First-principles data

With DFT (PBEsol), we obtain for a V_Si^0 center (site 2 of 4) in Si4CGe3 (#160) (32-atom supercell, referenced to the pure elements) a formation energy of 1.27 eV.

With DFT (PBEsol), we obtain for a V_La^0 center in pyrochlore La2Ti2O7 (#227) (44-atom supercell, referenced to the pure elements) a formation energy of 12.33 eV.

With MACE-MPA-0 (machine-learned potential), we obtain for an In_P^0 center in ordered InP0.5Sb0.5 (#115) (32-atom supercell, referenced to the pure elements) a formation energy of 1.26 eV.

Calculations on a V_Mn^0 center in sodium manganese antimonide NaMnSb (#129) (24-atom supercell, referenced to the pure elements) with DFT (PBEsol) yield a formation energy of 0.78 eV.

With SevenNet-0 (machine-learned potential), we obtain for a neutral Cr interstitial in ThCr2Si2 (I4/mmm) (25-atom cell, from the pure elements) a formation energy of 1.85 eV.

Calculations on a Vac_O^0 center (next to 1 V) in vanadium niobium molybdenum oxide VNbMo2O10 (#99) (28-atom supercell, referenced to the pure elements) with PW91 (remark: doubtful: it includes the strain energy of another functional's geometry) yield a formation energy of 2.93 eV.

With DFT (PBE), we obtain for a neutral Pt vacancy (6-fold site) in NiPt3Si4 (I4mm) (32-atom cell, from the pure elements) a formation energy of 2.12 eV.

Calculations on a Se_Te^0 center in ordered Ag2Se0.5Te0.5 (#7) (24-atom supercell, referenced to the pure elements) with DFT (PBEsol) yield a formation energy of 0.03 eV.

Calculations on a V_C^0 center (site 2 of 2) in tantalum titanium carbide Ta2TiC3 (#71) (30-atom supercell, referenced to the pure elements) with PET-OMAD-S (machine-learned potential) yield a formation energy of 0.71 eV.

Calculations on a C_i^0 center in tantalum tungsten molybdenum phosphide Ta2WMoP4 (#38) (24-atom supercell, referenced to the pure elements) with DFT (PBE) (remark: doubtful: it includes the strain energy of another functional's geometry) yield a formation energy of 3.45 eV.

With AM05, we obtain for a V_Si^0 center (site 1 of 2) in kyanite (Al2SiO5) (32-atom supercell, referenced to the pure elements) (remark: doubtful: it includes the strain energy of another functional's geometry) a formation energy of 15.24 eV.

With PET-MAD-S 1.6 (machine-learned potential), we obtain for a Sb_i^0 center in stumpflite (PtSb) (32-atom supercell, Sb-rich conditions) a formation energy of 3.33 eV.

Calculations on a neutral Al interstitial in Sc2GaAlO6 (R3) (40-atom cell, from the pure elements) with DFT (PBEsol) yield a formation energy of 3.78 eV.

With SevenNet-0 (machine-learned potential), we obtain for an In_Cd^0 center in defect chalcopyrite CdIn2Se4 (#82) (35-atom supercell, referenced to the pure elements) a formation energy of -0.06 eV.

With DFT (PBE), we obtain for a neutral Sc-on-In antisite in YSc2In2N5 (C2/m) (30-atom cell, from the pure elements) (remark: doubtful: it includes the strain energy of another functional's geometry) a formation energy of -4.42 eV.

Calculations on a C_i^0 center in tetragonal LaC2 (24-atom supercell, C-rich conditions) with DFT (r2SCAN) yield a formation energy of 1.60 eV.

With DFT-LDA, we obtain for a V_Ge^0 center (site 2 of 2) in SnGe2SiO8 (#3) (24-atom supercell, referenced to the pure elements) (remark: doubtful: it includes the strain energy of another functional's geometry) a formation energy of 11.90 eV.

With DFT (PBE), we obtain for a Si_Sn^0 center in ordered Si0.5Ge0.25Sn0.25 (#156) (36-atom supercell, referenced to the pure elements) a formation energy of -0.33 eV.

With DFT (PBE), we obtain for an Al_In^0 center (site 2 of 2) in yttrium aluminum indium nitride YAl2In2N5 (#160) (40-atom supercell, referenced to the pure elements) (remark: doubtful: it includes the strain energy of another functional's geometry) a formation energy of -2.89 eV.

With PET-OMAD-S (machine-learned potential), we obtain for a S_i^0 center in ordered InSe0.5S0.5 (#187) (32-atom supercell, referenced to the pure elements) (remark: doubtful: it includes the strain energy of another functional's geometry) a formation energy of -0.07 eV.

With rev-vdW-DF2, we obtain for a neutral C interstitial in HfTa2Nb3N6 (Pm) (24-atom cell, from the pure elements) (remark: doubtful: it includes the strain energy of another functional's geometry) a formation energy of 4.62 eV.

Calculations on a Zn_Ga^0 center in indium gallium zinc oxide InGaZnO4 (#160) (28-atom supercell, referenced to the pure elements) with DFT (PBE) yield a formation energy of 2.50 eV.

With DFT (PBE), we obtain for a V_Ge^0 center in rhombohedral GeSe (#160) (32-atom supercell, Ge-rich conditions) (remark: doubtful: it includes the strain energy of another functional's geometry) a formation energy of 0.41 eV.

With PET-OMat-S (machine-learned potential), we obtain for a Co_i^0 center in cobalt nickel silicide CoNiSi4 (#59) (24-atom supercell, referenced to the pure elements) a formation energy of -0.21 eV.